Computed values

orthorhombic Na2 O3 Si1 (space group Cmc21, orthorhombic) / HSE06@PBE / calculated band-gap energy: 5.68 eV
monoclinic Sb8 Se9 Te3 (space group Pm, monoclinic), +1% uniaxial strain along [010] / HSE / calculated band-gap energy: 0.83 eV